Computed values

rubidium hexaiodopalladate(IV) in Fm-3m, no. 225 | PET-OMat-S (machine-learned potential) | ΔHf: -0.90 eV atom⁻¹
Ga2Al2PN3 in Amm2, no. 38, Amm2-ordered | LDA (remark: doubtful: it includes the strain energy of another functional's geometry) | ΔHf: -0.92 eV atom⁻¹
GeBi3SbS7 in P3m1, no. 156 | LDA | ΔHf: -0.40 eV atom⁻¹
BaAl2HfO6 in R32 | PBE (remark: doubtful: it includes the strain energy of another functional's geometry) | ΔHf: -2.85 eV atom⁻¹
Cu2GeSnO4 in P4mm, no. 99 | rev-vdW-DF2 | ΔHf: -0.94 eV atom⁻¹
HfPbCSn in P3m1, no. 156 | PBE | ΔHf: 0.74 eV atom⁻¹
GaAl5N6 in P3m1, no. 156 | LDA (remark: doubtful: it includes the strain energy of another functional's geometry) | ΔHf: -1.56 eV atom⁻¹
TiTaNb2N4 in R-3m, no. 166 | LAK (remark: doubtful: it includes the strain energy of another functional's geometry) | ΔHf: -1.17 eV atom⁻¹
Hf3ZrO8 in P-4m2, no. 115 | PBE (remark: doubtful: it includes the strain energy of another functional's geometry) | ΔHf: -3.40 eV atom⁻¹
TaWO4 in Cmmm | PBE | ΔHf: -2.25 eV atom⁻¹
δ′-NbN in P63/mmc, started as NiAs type | PBEsol (remark: doubtful: it includes the strain energy of another functional's geometry) | ΔHf: -1.21 eV atom⁻¹ [experimental value: NbN (phase not stated): formation enthalpy -56.2 kcal/mol (298 K)]
GeSb2Se2Te2 in R3m, no. 160 | rVV10 | ΔHf: -0.19 eV atom⁻¹
PtNiSi2 in P4mm, no. 99 | r2SCAN | ΔHf: -0.46 eV atom⁻¹
GeSnO4 in Cmmm, no. 65 | PBE | ΔHf: -1.58 eV atom⁻¹
Zr10Al3As3 in P-62m | SevenNet-0 (machine-learned potential) | ΔHf: -0.71 eV atom⁻¹
PbSn in R-3m, no. 166, initialized in the CuPt-type phase | WC | ΔHf: 0.02 eV atom⁻¹
CsCl-type tin antimonide in Pm-3m, no. 221 | PBEsol | ΔHf: 0.09 eV atom⁻¹
Zr6TiN7 in R-3m | PBE (remark: doubtful: it includes the strain energy of another functional's geometry) | ΔHf: -1.95 eV atom⁻¹
zirconium(IV) selenide in Fm-3m, no. 225 | PET-OMat-S (machine-learned potential) (remark: doubtful: it includes the strain energy of another functional's geometry) | ΔHf: -1.02 eV atom⁻¹
Co4GeBi in P-6m2, no. 187 | SevenNet-0 (machine-learned potential) | ΔHf: 0.23 eV atom⁻¹
geikielite (MgTiO3) in R-3 | r2SCAN (remark: doubtful: it includes the strain energy of another functional's geometry) | ΔHf: -3.27 eV atom⁻¹ [experimental value: formation enthalpy -1573.6 kJ/mol]
ZrPtGe in F-43m, no. 216 | LDA | ΔHf: -1.03 eV atom⁻¹
SnZrSSe3 in Pm, no. 6 | rev-vdW-DF2 (remark: doubtful: it includes the strain energy of another functional's geometry) | ΔHf: -0.85 eV atom⁻¹
Ag2InSn in P3m1, no. 156 | PET-MAD-S 1.6 (machine-learned potential) | ΔHf: 0.11 eV atom⁻¹